With HSE06+D3(BJ), we obtain for a Si-for-Ga substitution (Si_Ga) (site 2 of 3) in ordered In0.625Ga0.375Se0.875S0.125 [#1] (1/6 substitution) a calculated width of the largest electronic gap close to EF of 0.875 eV and a calculated energy gap between occupied and unoccupied states of 0.000 eV. With hybrid DFT (HSE06), we obtain for a Li-for-Cd substitution (Li_Cd) in CdHg2STe2 [#8] (1/6 substitution) a calculated width of the largest electronic gap close to EF of 0.727 eV and a calculated energy gap between occupied and unoccupied states of 0.000 eV. With hybrid DFT (HSE06), we obtain for a Re-for-Ta substitution (Re_Ta) in fergusonite gadolinium orthotantalate [#15] (dopant: Re, 12.5%) (remark: doubtful) a calculated width of the largest electronic gap close to EF of 2.525 eV. With hybrid DFT (HSE06), we obtain for In2GaPAs2 [P3m1] a calculated width of the largest electronic gap close to EF of 0.501 eV and a calculated energy gap between occupied and unoccupied states of 0.501 eV. With DFT (r2SCAN), we obtain for Se substituting for Te in ScAgTe2 [P-3m1] (25% Se) a calculated width of the largest electronic gap close to EF of 0.474 eV and a calculated energy gap between occupied and unoccupied states of 0.474 eV. Calculations on Bi substituting for Te (next to 1 Ag, 1 Cu and 2 In) in Ag3CuIn4Te8 [P-4] (1 in 16) with hybrid DFT (HSE06) yield a calculated width of the largest electronic gap close to EF of 0.544 eV and a calculated energy gap between occupied and unoccupied states of 0.000 eV. With hybrid DFT (HSE06), we obtain for F substituting for Cl in Rb4AuI2Cl [P2/m] (1 in 4) a calculated width of the largest electronic gap close to EF of 3.860 eV and a calculated energy gap between occupied and unoccupied states of 3.860 eV. In experiments on BaMoO4 (scheelite, I41/a), the optical gap is 4.3 eV (powder, solid-state synthesis at 900 C, crystallite size 154 nm, UV-Vis absorption). Calculations on BaMoO4 (barium molybdate(VI)) [#15] with hybrid DFT (HSE06) yield a calculated width of the largest electronic gap close to EF of 5.552 eV and a calculated energy gap between occupied and unoccupied states of 5.552 eV. With hybrid DFT (HSE06), we obtain for ordered In0.375Ga0.125Al0.5Sb [#6] a calculated width of the largest electronic gap close to EF of 0.946 eV and a calculated energy gap between occupied and unoccupied states of 0.946 eV. Calculations on HfGeO4 [I41/a] with GW (G₀W₀@r2SCAN) yield a calculated width of the largest electronic gap close to EF of 6.569 eV and a calculated energy gap between occupied and unoccupied states of 6.569 eV. Calculations on a neutral F self-interstitial (F_i) in artroeite (H2PbAlO2F3) (36-atom host supercell) with hybrid DFT (HSE06) yield a calculated width of the largest electronic gap close to EF of 4.574 eV, a calculated energy gap between occupied and unoccupied states of 1.268 eV, a net spin magnetic moment per cell of 1 μ_B and a maximum site-projected spin moment of 0.211 μ_B. With hybrid DFT (HSE06), we obtain for a neutral Te-site vacancy (V_Te) (next to 1 Cd and 3 Zn) in ordered Mg0.5Cd0.25Zn0.25Te [#160] (32-atom host supercell) a calculated width of the largest electronic gap close to EF of 1.864 eV and a calculated energy gap between occupied and unoccupied states of 1.864 eV. Calculations on a neutral Nb-on-Ta antisite in K4Ta3NbO12 [Im-3m] (40-atom cell) with DD-r2SCANH yield a calculated width of the largest electronic gap close to EF of 3.799 eV and a calculated energy gap between occupied and unoccupied states of 3.799 eV. With hybrid DFT (HSE06), we obtain for ordered In0.75Ga0.25P0.375As0.625 [#1] a calculated width of the largest electronic gap close to EF of 0.816 eV and a calculated energy gap between occupied and unoccupied states of 0.816 eV. Measurements on undoped CdSnO3 (ilmenite, R-3) find a band gap of 3.07 eV. Calculations on N substituting for O in ilmenite CdSnO3 [R-3] (1 in 24) with hybrid DFT (HSE06) yield a calculated width of the largest electronic gap close to EF of 2.298 eV, a calculated energy gap between occupied and unoccupied states of 2.298 eV, a net spin magnetic moment per cell of 1 μ_B and a maximum site-projected spin moment of 0.737 μ_B. Calculations on the neutral O interstitial (O_i) in Al2NP [#31] (32-atom host supercell) with DSH yield a calculated width of the largest electronic gap close to EF of 1.115 eV and a calculated energy gap between occupied and unoccupied states of 1.115 eV.